Simulation summary

Y6Ge2As3Se in C2/m | DFT-r2SCAN | volume-normalized absorption cross section of a small nanosphere in water (400–700 nm): 14 μm²/μm³ | volume-normalized absorption cross section of a small nanosphere in water (700–1350 nm): 9.4 μm²/μm³
VRuIrZn in F4̄3m | DFT-r2SCAN | volume-normalized absorption cross section of a small nanosphere in water (400–700 nm): 5.3 μm²/μm³ | volume-normalized absorption cross section of a small nanosphere in water (700–1350 nm): 1.3 μm²/μm³
Nb₂Fe₃Ru in P6₃/mmc | DFT-r2SCAN | volume-normalized absorption cross section of a small nanosphere in water (400–700 nm): 10 μm²/μm³ | volume-normalized absorption cross section of a small nanosphere in water (700–1350 nm): 3.2 μm²/μm³
MgHf₂Cu₂ in P4/mbm | DFT-r2SCAN | volume-normalized absorption cross section of a small nanosphere in water (400–700 nm): 19 μm²/μm³ | volume-normalized absorption cross section of a small nanosphere in water (700–1350 nm): 4.6 μm²/μm³
NiRuGa₂ in Fm3̄m | DFT-r2SCAN | volume-normalized absorption cross section of a small nanosphere in water (400–700 nm): 17 μm²/μm³ | volume-normalized absorption cross section of a small nanosphere in water (700–1350 nm): 7.2 μm²/μm³
NbRu₆Al₅ in Cmmm | DFT-r2SCAN | volume-normalized absorption cross section of a small nanosphere in water (400–700 nm): 9.8 μm²/μm³ | volume-normalized absorption cross section of a small nanosphere in water (700–1350 nm): 11 μm²/μm³
ScRh₅ in Cmmm | DFT-r2SCAN | volume-normalized absorption cross section of a small nanosphere in water (400–700 nm): 9.8 μm²/μm³ | volume-normalized absorption cross section of a small nanosphere in water (700–1350 nm): 2.5 μm²/μm³
K₃Ag₂CdCl₉ in P3̄m1 | r²SCAN+rVV10 | volume-normalized absorption cross section of a small nanosphere in water (400–700 nm): 6.5 μm²/μm³ | volume-normalized absorption cross section of a small nanosphere in water (700–1350 nm): 35 μm²/μm³
Y5CuZn4 in P4/mmm | DFT-r2SCAN | volume-normalized absorption cross section of a small nanosphere in water (400–700 nm): 17 μm²/μm³ | volume-normalized absorption cross section of a small nanosphere in water (700–1350 nm): 7.8 μm²/μm³
Sc₆C₂Se₃S in C2/m | DFT-r2SCAN | volume-normalized absorption cross section of a small nanosphere in water (400–700 nm): 9.7 μm²/μm³ | volume-normalized absorption cross section of a small nanosphere in water (700–1350 nm): 11 μm²/μm³
TbCoGa₅ in P4/mmm | DFT-r2SCAN | volume-normalized absorption cross section of a small nanosphere in water (400–700 nm): 9.3 μm²/μm³ | volume-normalized absorption cross section of a small nanosphere in water (700–1350 nm): 5.2 μm²/μm³
FeIrP in F-43m | DFT-r2SCAN | volume-normalized absorption cross section of a small nanosphere in water (400–700 nm): 15 μm²/μm³ | volume-normalized absorption cross section of a small nanosphere in water (700–1350 nm): 4.2 μm²/μm³
Y₂ScZrBi₄ in P2/m | r²SCAN+rVV10 | volume-normalized absorption cross section of a small nanosphere in water (400–700 nm): 12 μm²/μm³ | volume-normalized absorption cross section of a small nanosphere in water (700–1350 nm): 5.2 μm²/μm³
Sr₂CaGa₄ in Immm | DFT-r2SCAN | volume-normalized absorption cross section of a small nanosphere in water (400–700 nm): 19 μm²/μm³ | volume-normalized absorption cross section of a small nanosphere in water (700–1350 nm): 6.5 μm²/μm³
SmNi₄Sn₂ in I4/mcm | DFT-r2SCAN | volume-normalized absorption cross section of a small nanosphere in water (400–700 nm): 17 μm²/μm³ | volume-normalized absorption cross section of a small nanosphere in water (700–1350 nm): 6.2 μm²/μm³
HfNbSi in I4/mmm | DFT-r2SCAN | volume-normalized absorption cross section of a small nanosphere in water (400–700 nm): 13 μm²/μm³ | volume-normalized absorption cross section of a small nanosphere in water (700–1350 nm): 4.8 μm²/μm³
Mg₃Zr₄ in P6₃/m | DFT-r2SCAN | volume-normalized absorption cross section of a small nanosphere in water (400–700 nm): 13 μm²/μm³ | volume-normalized absorption cross section of a small nanosphere in water (700–1350 nm): 4.6 μm²/μm³
Na₄CdTl₃ in P4̄m2 | DFT-r2SCAN | volume-normalized absorption cross section of a small nanosphere in water (400–700 nm): 14 μm²/μm³ | volume-normalized absorption cross section of a small nanosphere in water (700–1350 nm): 4.4 μm²/μm³
Ag₅SeO₆ in C2/m | DFT-r2SCAN | volume-normalized absorption cross section of a small nanosphere in water (400–700 nm): 12 μm²/μm³ | volume-normalized absorption cross section of a small nanosphere in water (700–1350 nm): 12 μm²/μm³
ScZrCoRu in P4mm | DFT-r2SCAN | volume-normalized absorption cross section of a small nanosphere in water (400–700 nm): 11 μm²/μm³ | volume-normalized absorption cross section of a small nanosphere in water (700–1350 nm): 5.1 μm²/μm³
HfFeRh4Zn2 in P4/mmm | DFT-r2SCAN | volume-normalized absorption cross section of a small nanosphere in water (400–700 nm): 11 μm²/μm³ | volume-normalized absorption cross section of a small nanosphere in water (700–1350 nm): 4.0 μm²/μm³
SmRhIn₂ in Cmcm | DFT-r2SCAN | volume-normalized absorption cross section of a small nanosphere in water (400–700 nm): 15 μm²/μm³ | volume-normalized absorption cross section of a small nanosphere in water (700–1350 nm): 6.5 μm²/μm³
Y4MgRu2Ag in R-3m | DFT-r2SCAN | volume-normalized absorption cross section of a small nanosphere in water (400–700 nm): 18 μm²/μm³ | volume-normalized absorption cross section of a small nanosphere in water (700–1350 nm): 6.8 μm²/μm³
ScMgPdPt in P4mm | DFT-r2SCAN | volume-normalized absorption cross section of a small nanosphere in water (400–700 nm): 27 μm²/μm³ | volume-normalized absorption cross section of a small nanosphere in water (700–1350 nm): 5.8 μm²/μm³
Zr₃Zn in Pm3̄n | DFT-r2SCAN | volume-normalized absorption cross section of a small nanosphere in water (400–700 nm): 14 μm²/μm³ | volume-normalized absorption cross section of a small nanosphere in water (700–1350 nm): 3.4 μm²/μm³
Rb2Mg5Tl3 in I4/mmm | DFT-r2SCAN | volume-normalized absorption cross section of a small nanosphere in water (400–700 nm): 16 μm²/μm³ | volume-normalized absorption cross section of a small nanosphere in water (700–1350 nm): 4.9 μm²/μm³
TaMnRuSi in F-43m | DFT-r2SCAN | volume-normalized absorption cross section of a small nanosphere in water (400–700 nm): 4.6 μm²/μm³ | volume-normalized absorption cross section of a small nanosphere in water (700–1350 nm): 0.54 μm²/μm³
La₆P₃Se₂S in C2/m | r²SCAN+rVV10 | volume-normalized absorption cross section of a small nanosphere in water (400–700 nm): 8.3 μm²/μm³ | volume-normalized absorption cross section of a small nanosphere in water (700–1350 nm): 25 μm²/μm³
ScRh₂Sn₂ in Pmmn | DFT-r2SCAN | volume-normalized absorption cross section of a small nanosphere in water (400–700 nm): 15 μm²/μm³ | volume-normalized absorption cross section of a small nanosphere in water (700–1350 nm): 5.9 μm²/μm³
RhCu in P4/nmm | DFT-r2SCAN | volume-normalized absorption cross section of a small nanosphere in water (400–700 nm): 10 μm²/μm³ | volume-normalized absorption cross section of a small nanosphere in water (700–1350 nm): 2.4 μm²/μm³
SrIr₆SiAs₃ in P6̄m2 | DFT-r2SCAN | volume-normalized absorption cross section of a small nanosphere in water (400–700 nm): 10 μm²/μm³ | volume-normalized absorption cross section of a small nanosphere in water (700–1350 nm): 5.5 μm²/μm³
ScHfPd₂ in P4/mmm | DFT-r2SCAN | volume-normalized absorption cross section of a small nanosphere in water (400–700 nm): 31 μm²/μm³ | volume-normalized absorption cross section of a small nanosphere in water (700–1350 nm): 5.8 μm²/μm³